Relaxed structures from a DFT study of the etch step (*N)2(*NH)SiH + HF(g) → (*N)2(*NH)SiF + H2(g) (HF replacing H) on β-Si3N4(0001) with 6.0 NH2 and 6.0 NH per nm²

They can include metastable forms, forms that only their symmetry keeps from distorting, and reference structures, such as a clean host or a free molecule. Many lattices were held, and may come from another functional. Learned potentials proposed many of the starting structures, and made any amorphous part.

A slab (1 F, 45 H, 68 N and 45 Si atoms), relaxed in r2SCAN+rVV10 with the first 60 atoms held:
159
Lattice="13.1581 0 0 -6.5791 11.3953 0 0 0 22.5" pbc="T T F"
H 10.907 0.976 6
H 6.859 1.361 6
H 1.971 1.461 6
H 4.328 4.775 6
H 0.28 5.159 6
H 8.55 5.26 6
H -2.251 8.573 6
H 6.859 8.958 6
H 1.971 9.058 6
H 4.546 1.866 6.36
H -0.657 2.727 6.36
H 9.269 3.005 6.359
H -2.033 5.664 6.36
H 5.922 6.525 6.36
H 2.689 6.803 6.359
H 4.546 9.463 6.36
H -0.657 10.323 6.36
H -3.89 10.602 6.359
N 8.772 0 7.197
Si 10.487 0.212 7.197
Si 7.731 1.379 7.197
Si 1.52 2.207 7.197
N -0.203 2.392 7.197
N 4.609 2.426 7.197
N 8.752 2.779 7.197
N 2.193 3.798 7.197
Si 3.908 4.011 7.197
Si 1.152 5.177 7.197
Si 8.099 6.006 7.197
N -1.97 6.225 7.197
N 6.376 6.191 7.197
N 2.173 6.577 7.197
N -4.386 7.597 7.197
Si -2.672 7.809 7.197
Si 7.731 8.975 7.197
Si 1.52 9.804 7.197
N -0.203 9.989 7.197
N 4.609 10.023 7.197
N -4.406 10.375 7.197
N 4.386 0 8.649
N 10.985 1.02 8.649
N 1.97 1.372 8.649
N 6.783 1.406 8.649
Si 5.059 1.591 8.649
Si -1.152 2.42 8.649
Si 9.251 3.586 8.649
N -2.193 3.799 8.649
N 4.406 4.818 8.649
N 0.203 5.205 8.649
N 8.549 5.171 8.649
Si -1.52 5.389 8.649
Si 5.427 6.218 8.649
Si 2.672 7.384 8.649
N 4.386 7.597 8.649
N -2.173 8.617 8.649
N 1.97 8.969 8.649
N 6.782 9.003 8.649
Si 5.059 9.188 8.649
Si -1.152 10.017 8.649
Si -3.908 11.183 8.649
N 8.772 0 10.124
Si 10.491 0.199 10.099
Si 7.738 1.389 10.101
Si 1.513 2.215 10.09
N -0.216 2.393 10.097
N 4.618 2.413 10.096
N 8.76 2.792 10.095
N 2.194 3.805 10.12
Si 3.916 4.001 10.107
Si 1.16 5.19 10.095
Si 8.083 6.006 10.101
N -1.963 6.209 10.096
N 6.357 6.186 10.097
N 2.178 6.594 10.095
N -4.386 7.595 10.127
Si -2.666 7.797 10.102
Si 7.739 8.985 10.101
Si 1.506 9.806 10.102
N -0.218 9.988 10.095
N 4.62 10.011 10.094
N -4.396 10.386 10.095
N 1.977 1.387 11.525
N 0.212 5.207 11.549
N 10.979 1.005 11.553
N 6.795 1.414 11.555
Si 5.074 1.583 11.554
Si -1.16 2.399 11.555
Si 9.246 3.602 11.555
N 4.404 4.796 11.566
N 8.538 5.178 11.555
Si -1.508 5.383 11.556
Si 5.411 6.199 11.563
Si 2.669 7.408 11.552
N 4.387 7.597 11.649
N -2.165 8.597 11.556
N 1.959 8.982 11.556
N 6.799 9.014 11.555
Si 5.081 9.182 11.554
Si -1.16 10.002 11.558
Si -3.911 11.199 11.554
N -2.19 3.792 11.661
N -2.19 11.39 11.651
N -0.138 2.369 12.933
N 4.562 2.457 12.928
N 8.746 2.727 12.937
N -2.019 6.246 12.946
N 6.423 6.219 12.94
N 2.149 6.537 12.924
N -0.153 10.002 12.939
N 4.572 10.052 12.935
N -4.432 10.354 12.943
Si 10.472 0.22 13.011
Si 7.72 1.362 13.019
Si 1.565 2.193 12.997
Si 1.165 5.154 12.989
Si 8.117 6.017 13.013
Si -2.68 7.832 13.023
Si 7.724 8.974 13.023
Si 1.542 9.797 13.031
Si 3.902 4.029 13.055
N 8.769 0.002 13.176
N 2.189 3.794 13.165
N -4.383 7.607 13.174
H 9.488 2.718 13.635
H -2.502 5.62 13.596
H 6.096 6.915 13.613
H 4.154 9.418 13.617
H -0.515 10.646 13.641
H 4.4 1.849 13.723
H -0.636 2.702 13.749
H 2.815 6.61 13.689
H -3.739 10.391 13.688
H 1.991 1.394 14.168
N 10.937 1.093 14.444
N 6.732 1.317 14.438
N 8.693 5.185 14.419
H -0.539 5.914 14.383
N -2.231 8.716 14.434
N 6.719 8.869 14.424
N 2.125 9.012 14.445
N 4.364 4.79 14.502
N 0.268 5.299 14.498
H 8.34 4.248 14.565
H 5.272 5.216 14.599
H -1.247 8.885 14.593
H 6.057 9.617 14.573
H 11.911 1.012 14.708
H 6.191 2.141 14.666
H 1.859 8.083 14.741
H -0.052 4.431 14.912
H 10.357 0.86 15.241
H 3.683 5.126 15.171
H 2.241 9.614 15.249
H 7.203 0.965 15.261
H 8.62 5.731 15.269
H -2.689 8.409 15.282
H 7.218 8.651 15.277
H 1.264 5.891 15.415
F 2.026 6.313 15.951
